DFT results

crystal  symmetry  system  method  remark  ΔE$_{sub}$ [eV]
Tl$_{4}$ZrTe$_{4}$  C2/m  antimony atom occupying a tellurium lattice site (next to 4 Tl and 2 Zr), 1 in 12  PBEsol  doubtful  1.13
Ba$_{3}$Zr$_{2}$PbO$_{9}$  P$\bar{3}$m1  scandium atom occupying a zirconium lattice site, 1 in 6  PBEsol  -  2.53
D019 MoCo3  P63/mmc  Sb substituting for Mo, 1 in 6  r²SCAN  -  0.79
zircon-type YVO$_{4}$  -  dysprosium atom occupying an yttrium lattice site, 1 in 6  PBEsol  -  0.56
MoSi2-type Ti2Pd  I4/mmm  As substituting for Ti, 1 in 18  r²SCAN+SOC  -  -0.42
Hf2Zn3Al3  Pmmm  Ga substituting for Zn (next to 4 Al, 4 Hf and 4 Zn), 1 in 12  HSE06  -  -0.34
ordered In$_{0.125}$Al$_{0.875}$As  Pmm2  lead atom occupying an indium lattice site, 1 in 4  LDA  doubtful  1.39
ThBrCl  P2$_{1}$/m  sulfur atom occupying a bromine lattice site, 1 in 8  HSE06+D3(BJ)  -  0.23
NpOSe  P4/nmm  sulfur atom occupying a selenium lattice site, 1 in 8  r²SCAN  -  -1.74
TaRh$_{2}$Zn  I4/mmm  platinum atom occupying a rhodium lattice site, 1 in 16  SevenNet-0 (machine-learned potential)  -  -0.13
1T-TiS$_{2}$  P$\bar{3}$m1  tin atom occupying a titanium lattice site, 1 in 9  HSE06+D3(BJ)  -  3.66
C54 TiSi$_{2}$  Fddd  cerium atom occupying a titanium lattice site, 1 in 12  PBEsol  -  3.28